1. Pb4O7Br (C2/m), far pair: DFT-r2SCAN closest separation of the Br atom pair 4.459 Å